First-principles data

aqueous reaction H3FO6Si4 (SMILES F[Si]12O[SiH]3O[SiH](O[SiH](O3)O1)O2) + H3PO4 → H6FO10PSi4 (SMILES O=P(O)(O)O[Si]1(F)O[SiH]2O[SiH](O)O[SiH](O2)O1), undissociated solutes at 1 mol L⁻¹ in pure water, no explicit solvent molecules / r2SCAN-D4/SMD//B3LYP-D4 (remark: checked against only a few measurements) / Gibbs energy of reaction at 25 °C -58.6 kJ/mol
4H-silicon carbide, C vacancy adjacent to Mg at the Si position, Si_h–C_k site pair, total magnetization 1 μ_B (q = +1) and 0 μ_B (q = 0) / DD-r2SCAN (remark: from an extrapolated curve; such barriers missed their lab check, and real ones can be far lower) / classical capture barrier from the configuration-coordinate curves (hole capture at charge 0) 0.02 eV
bare Ru(0001) slab, O atom (bonded to H and S) of intact adsorbed MeSO3H, coverage 0.99 × 10¹⁴ cm⁻² / r2SCAN on r2SCAN+rVV10 geometries (remark: at best metastable, as a reacted form is lower) / Bader charge of O (ground state) -1.30 e / Bader charge of O (with the core hole, counting its charge) -0.82 e / adsorbate's gain of Bader electrons with the core hole (which overstates the charge transfer) 0.64
gaseous benzenethiol (PhSH), C atom (bonded to 2 C and S), molecule in isolation / RPBE ΔSCF on r2SCAN+rVV10 geometries / core-level C 1s binding energy (from the vacuum level, calibrated to one measured line) 291.02 eV / core-level C 1s binding-energy shift (relative to C bonded to 4 H in gaseous CH4) 0.18 eV
a free-standing (011) film of 8 cation layers cut from polar orthorhombic (Pmn21) HfO2, indexed on a 3.4 × 5.1 × 3.8 Å cell, bare, faces named by its polarization as cut / r2SCAN+rVV10 (remark: not checked against measurements; the film left that phase as it relaxed, and what it became depends on the search; the phase may yet survive in DFT; a lower form may have been missed) / mean cation Bader charge in cation layer 1 (counted from the polarization's positive face) 2.63 e / mean cation Bader charge in cation layer 2 (counted from the polarization's positive face) 2.66 e / mean cation Bader charge in cation layer 3 (counted from the polarization's positive face) 2.66 e / mean cation Bader charge in cation layer 4 (counted from the polarization's positive face) 2.66 e / mean cation Bader charge in cation layer 5 (counted from the polarization's positive face) 2.66 e / mean cation Bader charge in cation layer 6 (counted from the polarization's positive face) 2.66 e
CH(ads) on Al$_3$Sc(111), mixed Al–Sc termination, in-plane cell area 1.16 nm² / rev-vdW-DF2 (remark: lies above a mixture of thinner and denser layers in rev-vdW-DF2) / work function (5.2 per nm²) 3.97 eV / mean Bader charge per adsorbate (5.2 per nm²) -2.12 e
H$_2$S-adsorbed hydroxylated m-ZrO$_2$ (001) surface, 7.5 bridging OH groups/nm², coverage 0.93 × 10¹⁴ cm⁻², molecular state / r2SCAN+rVV10 / deformation energy of the surface 0.10 eV / deformation energy of the adsorbate 0.01 eV / interaction energy of the deformed adsorbate and surface -0.69 eV / nonlocal dispersion term of the adsorption energy -0.19 eV / zero-point energy change on adsorption 0.07 eV / highest harmonic wavenumber of the adsorbate 2703 cm-1
amorphous SiO$_2$ surface with 4.1 OH groups per nm², band of the bend of OH bonded to Si (the highest in wavenumber of 3 such; one mode per cell) at the reacting site after the step O-H* + Hf(NEtMe)4 → O-Hf(NEtMe)3* + HNEtMe, in-plane cell area of 1.5 nm² / r2SCAN+rVV10 (remark: such values missed their lab check in r2SCAN+rVV10; one small patch, and a learned potential made the glass; the product may have lower forms) / harmonic wavenumber 1253 cm-1
LaF$_3$(0001) facet, ligand transfer F* + SiCl4 → Cl* + SiFCl3, which hands Cl to a top La atom (originally bonded to 9 F; already with 2 Cl in place of as many F), surface area of 1.33 nm² per cell / transition-state theory on ωB97M-V//r2SCAN+rVV10 (remark: r2SCAN+rVV10 missed its lab check on barriers; a higher saddle may lie on the way; other bonds change too) / log10 of the rate of crossing the barrier in s⁻¹ (from the gas at 1 Torr, per free site, 150 °C) 0.8 / log10 of the rate of crossing the barrier in s⁻¹ (from the gas at 1 Torr, per free site, 250 °C) 0.9 / log10 of the rate of crossing the barrier in s⁻¹ (from the gas at 1 Torr, per free site, 350 °C) 0.9 / log10 of the rate constant of crossing the barrier in s⁻¹ (from the adsorbed state, 150 °C) 4.6 / log10 of the rate constant of crossing the barrier in s⁻¹ (from the adsorbed state, 250 °C) 6.0 / log10 of the rate constant of crossing the barrier in s⁻¹ (from the adsorbed state, 350 °C) 6.9
clean RuAl(110), Cl atom (bonded to Al and 2 Ru of the surface; one of 3 alike) of reacted SiMeCl3 (split into CH3Si (on Al and Ru) and 3 × Cl (on Al and Ru)), coverage 1.00 × 10¹⁴ cm⁻² / PBEsol ΔSCF on r2SCAN+rVV10 geometries (remark: not checked against measurements; other products may be lower) / core-level Cl 2p3/2 binding-energy shift (relative to Cl bonded to Si in gaseous SiMeCl3, after adding the adsorbate-free surface's work function) -2.47 eV
disilicon dinitride oxide (Cmc2$_1$), H in an interstitial position adjacent to an O vacancy, charge -1, C1 symmetry, atom: the defect's H, with 1 Si as neighbours / DFT-r2SCAN / on-site force constant (stiffest axis, with all other atoms held) 12.5 eV/Å² / on-site force constant (middle axis, with all other atoms held) 4.14 eV/Å² / on-site force constant (softest axis, with all other atoms held) 3.04 eV/Å² / harmonic zero-point energy with H less that with D 68 meV
gaseous PbOF, name: fluorooxolead / ωB97M-V//ωB97X-D3(BJ) (remark: a ground state's spin is unsure) / change in the cation's energy on relaxing from the neutral's geometry -0.83 eV